Within HSE06 hybrid DFT, LaRhP (P6_3/mmc) (remark: doubtful: it includes the strain energy of another functional's geometry) is found to have a formation enthalpy of -1.45 eV per atom.

In3Ga5Al2As2Sb8 (Pm) was studied in rSCAN (remark: doubtful: it includes the strain energy of another functional's geometry), where its formation enthalpy equals -0.24 eV per atom.

Within r2SCAN+D3(BJ), the MgZn2O3(11-20) surface (P-3m1) (4.5 Å thick film) is found to have a surface energy σ of 2.37 J/m2.

Within DFT (PBEsol), RuPtCuAl (Pmmm) (remark: doubtful: the cell and its end members may not have kept one structure) is found to have a Pt2CuAl–Ru2CuAl mixing energy (P4/mmm endmembers as reference) of 23.86 meV atom⁻¹.

The Sb_Se defect (site 2 of 4) in Mg3Cd3S2Se4 (Cm) (site fraction 1/12) was studied in r2SCAN+D3(BJ), where its total magnetic moment per cell equals 1 μB and its largest atomic spin magnetic moment equals 0.312 μB.

Within r2SCAN+D4, the Bi_Br^{0} defect in CsSrBiBr6 (P312) (vs. pure elements, 27 atoms/cell) is found to have a formation energy E_f of 3.72 eV.

Cd3ZnS3Te (Cm) was studied in r2SCAN meta-GGA (remark: doubtful), where its directionally averaged hole effective mass (harmonic mean) equals 0.351 m_0.

Ca2CdAsBi (Cmc21) was studied in r2SCAN+D3(BJ)-ATM, where its theoretical band-gap energy equals 0.78 eV.

Mg4Ga2BiSbN8 (Pm) was studied in optPBE-vdW, where its volume per atom equals 13.7 A^3/atom.

Within r2SCAN+SOC, Sn substituting for Mg (next to 2 Au, 4 Mg and 6 Pt) in Mg6Pt5Au (P2/m) (1 in 12) is found to have a density of states within about 0.4 eV of the Fermi energy of 0.261 states/eV per atom.

Within SevenNet-l3i5 (machine-learned potential), Fe5Ni6Cu (Cmmm) is found to have a bulk elastic modulus of 214 GPa.

Within r2SCAN50, the V_Ca^{0} defect in CaLa2O4 (Fd-3m) (28-atom supercell) is found to have a theoretical energy gap between occupied and unoccupied states of 3.854 eV, a total magnetic moment per cell of 2 μB and a largest atomic spin magnetic moment of 0.861 μB.

The V_Ge^{0} defect in Pd6Ge2S (P31m) (27-atom supercell) was studied in r2SCAN meta-GGA, where its density of states within about 0.4 eV of the Fermi energy equals 0.328 states/eV per atom.

TiCoNi2Al2 (Cmmm) was studied in EAM (force field), where its volume per atom equals 13.7 A^3/atom.

the Ag3Te2(101) surface (P-42_1m) (8.3 Å thick film) was studied in HSE06 hybrid DFT, where its density of states within about 0.2 eV of the Fermi energy equals 0.441 states/eV per atom.

the AgAlSe2(101) surface (P4_2/m) (12.9 Å thick film) was studied in HSE06 hybrid DFT, where its mean nearest-neighbor separation equals 2.400 Å, its distance between the top and bottom atomic planes of the slab equals 12.03 Å and its minimum atomic pair distance r_min equals 2.276 Å.

Within PET-OMAD-S+D3(BJ) (machine-learned potential), InAl4PAs4 (Cm) is found to have a G_H of 34.17 GPa, a VRH Young's modulus of 88.50 GPa, a Poisson's ratio ν_H in the Hill approximation of 0.295, an empirical-model Hv of 5.159 GPa, a longitudinal sound speed in the polycrystalline material of 5.383 km s⁻¹ and a transverse elastic wave velocity in the polycrystal of 2.902 km s⁻¹.

the Ti2PtAl3(100) surface (Cmmm) (9.5 Å thick film) was studied in DFT (PBEsol), where its surface energy σ equals 2.10 J/m2.

Within r2SCAN+SOC, Hf2Nb2Ta3TiC8 (P1) is found to have a density of states within about 0.4 eV of the Fermi energy of 0.291 states/eV per atom.

The I_Te defect in MgCu2SnTe4 (P-42m) (site fraction 1/16) was studied in DFT (PBEsol), where its substitutional energy equals -0.13 eV.

the Ga4NP2As(010) surface (Cm) (7.4 Å thick film) was studied in DFT-LDA, where its theoretical smallest direct gap equals 1.380 eV.

Within DFT-LDA, Zr2Ti2C3N (R-3m) (remark: doubtful: it includes the strain energy of another functional's geometry) is found to have a formation enthalpy of -1.27 eV per atom.

The Si_Ga defect (site 1 of 3) in ScGa3Al3N7 (R3m) (dopant: Si, 8.33%) was studied in DFT-LDA, where its theoretical largest E_g near the Fermi energy equals 1.189 eV and its theoretical energy gap between occupied and unoccupied states equals 0.000 eV.

Cu substituting for Pd (site 3 of 4) in Pd20Te7 (R-3) (1 in 20) was studied in r2SCAN meta-GGA, where its substitutional energy equals 0.54 eV.

Nb4SnSe8 (F-43m) was studied in DFT (PBEsol) (remark: without LO-TO splitting), where its maximum zone-center phonon frequency (no LO-TO splitting) equals 293 cm^-1.

Within r2SCAN meta-GGA, the Nb_Co^{0} defect (next to 6 Co, 2 Nb, 2 Ni and 2 Ta) in TaNbCo5Ni (P4/mmm) (32-atom supercell) (remark: doubtful: the cells may be in different spin or electronic states, so their differences needn't come from the stated change) is found to have a density of states within about 0.4 eV of the Fermi energy of 0.625 states/eV per atom and a total magnetic moment per cell of 9.835 μB.

Within DFT (PBEsol), the Br_Cl defect in Cs2MgMnCl6 (I4/mmm) (site fraction 1/18) is found to have a total magnetic moment per cell of 15 μB and a largest atomic spin magnetic moment of 4.445 μB.

The V_Sb^{0} defect (site 2 of 2) in In5AsSb4 (C2/m) (30-atom supercell) was studied in DFT (PBEsol), where its density of states within about 0.4 eV of the Fermi energy equals 0.522 states/eV per atom.

Within r2SCAN meta-GGA, the Au5Cu(110) surface (P4/mmm) (8.1 Å thick film) is found to have a theoretical band-gap energy of 0.00 eV.

Within DD-r2SCANH, CoPSe (P2_13) is found to have a theoretical largest E_g near the Fermi energy of 1.389 eV and a theoretical energy gap between occupied and unoccupied states of 1.389 eV.

Within r2SCAN meta-GGA, the Si_Al defect in HfCu2Al (P6_3/mmc) (site fraction 1/8) is found to have a density of states within about 0.4 eV of the Fermi energy of 0.324 states/eV per atom.

Within HSE06 hybrid DFT, a neutral As interstitial in B6P3AsSb2 (Cm) (36-atom cell) is found to have a theoretical largest E_g near the Fermi energy of 0.375 eV and a theoretical energy gap between occupied and unoccupied states of 0.000 eV.